First-principles data

anatase TiO2 with 4 P_Ti + 1 Ti vacancy per 16 f.u., lowest arrangement found, stress-free, space group P1, the ideal anatase cell's axes a ≤ b, single domain at 0 K and fixed strain
functional: DFT-PBEsol
remark: the same calculation in r2SCAN+rVV10 missed its lab check
lowest principal static k-value: 14.3
median eigenvalue of the static permittivity tensor εs: 17.7
highest principal value of the static permittivity tensor: 35.2

perovskite (SrTiO3)_8 containing 6 Sr-site Ba and 6 Ti-site Hf, one quasi-random cell, stress-free, space group Cm, pseudocubic axes a ≤ b ≤ c, single domain at 0 K and fixed strain
functional: DFT (LDA)
remark: the same calculation in r2SCAN+rVV10 missed its lab check; the cell is polar, so this may be a frozen ferroelectric's response; omits the quantum motion that keeps real SrTiO3 non-polar
lowest principal static k-value: 37.3
median eigenvalue of the static permittivity tensor εs: 52.7
highest principal value of the static permittivity tensor: 60.3

perovskite (SrZrO3)_8 cell with 1 H inserted interstitially and Y occupying 1 of the Zr positions, lowest arrangement found, stress-free, space group P1, pseudocubic axes a ≤ b ≤ c, single domain at 0 K and fixed strain
functional: DFT (LDA)
remark: the same calculation in r2SCAN+rVV10 missed its lab check; the cell is polar, so this may be a frozen ferroelectric's response
lowest principal static k-value: 27.3
median eigenvalue of the static permittivity tensor εs: 32.3
highest principal value of the static permittivity tensor: 35.3

rutile TiO2 with 2 La for Ti and 2 interstitial Li in 8 formula units, lowest arrangement found, stress-free, space group P1, the ideal rutile cell's axes a ≤ b, single domain at 0 K and fixed strain
functional: r2SCAN+rVV10 with PBEsol's Born charges and ε∞
remark: this method missed its lab check; the rutile cell is partly reconstructed; another form of the cell is lower in this method; undoped rutile TiO2 comes out much too soft
lowest principal static k-value: 16.8
median eigenvalue of the static permittivity tensor εs: 19.5
highest principal value of the static permittivity tensor: 28.0

N-substituted BaZrO3 perovskite (2 N replacing O, 1 O vacancy, 8-f.u. cell), lowest arrangement found, stress-free, space group Pm, pseudocubic axes a ≤ b ≤ c, single domain at 0 K and fixed strain
functional: r2SCAN+rVV10 with PBEsol's Born charges and ε∞
remark: this method missed its lab check; functionals disagree on whether it's polar
lowest principal static k-value: 38.9
median eigenvalue of the static permittivity tensor εs: 39.6
highest principal value of the static permittivity tensor: 40.9

8-formula-unit SrHfO3 perovskite supercell with 1 Ge substituted for Hf, stress-free, space group P-1, pseudocubic axes a ≤ b ≤ c, single domain at 0 K and fixed strain
functional: DFT (LDA)
remark: the same calculation in r2SCAN+rVV10 missed its lab check; functionals give different space groups
lowest principal static k-value: 26.4
median eigenvalue of the static permittivity tensor εs: 26.4
highest principal value of the static permittivity tensor: 39.5

perovskite-phase KNbO3, (111) film at 0% biaxial strain, space group Cm, pseudocubic axes a ≤ b ≤ c, single domain at 0 K and fixed strain
functional: DFT-PBEsol
remark: the same calculation in r2SCAN+rVV10 missed its lab check; functionals give different space groups; the cell is polar, so this may be a frozen ferroelectric's response
lowest principal static k-value: 30.6
median eigenvalue of the static permittivity tensor εs: 49.3
highest principal value of the static permittivity tensor: 59.3

perovskite BaTiO3 with 1 Zn for Ti and 1 O vacancy in 8 formula units, lowest arrangement found, stress-free, space group Cm, pseudocubic axes a ≤ b ≤ c, single domain at 0 K and fixed strain
functional: DFT (LDA)
remark: the same calculation in r2SCAN+rVV10 missed its lab check; the cell is polar, so this may be a frozen ferroelectric's response
lowest principal static k-value: 54.3
median eigenvalue of the static permittivity tensor εs: 166
highest principal value of the static permittivity tensor: 197

perovskite-phase PbTiO3, (111) film at -2% biaxial strain, space group P1, pseudocubic axes a ≤ b ≤ c, single domain at 0 K and fixed strain
functional: r2SCAN+rVV10 with PBEsol's Born charges and ε∞
remark: this method missed its lab check; functionals give different space groups; the cell is polar, so this may be a frozen ferroelectric's response; one mode may be slightly unstable
lowest principal static k-value: 37.5
median eigenvalue of the static permittivity tensor εs: 232
highest principal value of the static permittivity tensor: 264

perovskite SrZrO3 with 1 Al for Zr and 1 interstitial H in 8 formula units, lowest arrangement found, stress-free, space group P1, pseudocubic axes a ≤ b ≤ c, single domain at 0 K and fixed strain
functional: DFT-PBEsol
remark: the same calculation in r2SCAN+rVV10 missed its lab check; the cell is polar, so this may be a frozen ferroelectric's response
lowest principal static k-value: 28.4
median eigenvalue of the static permittivity tensor εs: 33.6
highest principal value of the static permittivity tensor: 62.7

perovskite KTaO3 with 2 Nb for Ta in 8 formula units, one quasi-random cell, stress-free, space group Cm, pseudocubic axes a ≤ b ≤ c, single domain at 0 K and fixed strain
functional: r2SCAN+rVV10 with PBEsol's Born charges and ε∞
remark: this method missed its lab check; functionals disagree over twofold along one direction; functionals disagree on how polar it is; the cell is polar, so this may be a frozen ferroelectric's response; the soft mode is very sensitive to the pseudopotentials
lowest principal static k-value: 146
median eigenvalue of the static permittivity tensor εs: 230
highest principal value of the static permittivity tensor: 274

BaTiO3 (perovskite, 8 f.u.) with W-for-Ti substitution (×1) and Ba vacancy (×1), lowest arrangement found, stress-free, space group R3m, pseudocubic axes a ≤ b ≤ c, single domain at 0 K and fixed strain
functional: r2SCAN+rVV10 with PBEsol's Born charges and ε∞
remark: this method missed its lab check; the cell is polar, so this may be a frozen ferroelectric's response
lowest principal static k-value: 100
median eigenvalue of the static permittivity tensor εs: 119
highest principal value of the static permittivity tensor: 119

(Mg, W) co-doped rutile TiO2 with 1 Mg and 1 W on Ti sites in 16 formula units, lowest arrangement found, stress-free, space group Fmm2, the ideal rutile cell's axes a ≤ b, single domain at 0 K and fixed strain
functional: DFT (LDA)
remark: the same calculation in r2SCAN+rVV10 missed its lab check; functionals disagree over twofold along one direction; functionals disagree on how polar it is; undoped rutile TiO2 comes out much too soft
lowest principal static k-value: 177
median eigenvalue of the static permittivity tensor εs: 182
highest principal value of the static permittivity tensor: 251